First-principles data

Compound & Case & Method & Kinetic energy of the tungsten atom's motion normal to the surface at 173.84 fs into the trajectory [eV] & Kinetic energy of the tungsten atom's motion normal to the surface at 231.03 fs into the trajectory [eV] & Kinetic energy of the tungsten atom's motion normal to the surface at 303.81 fs into the trajectory [eV] \\
\hline
bare WC(0001), ending in W & recoil ejection of W from the surface, kick along the outward normal to the W atom, which has 3 W-C bonds to the surface and is outermost, 0.88 nm² cell at 0 K, one trajectory after a recoil of 13.21 eV & r2SCAN molecular dynamics & 0.93 & 0.56 & 0.37 \\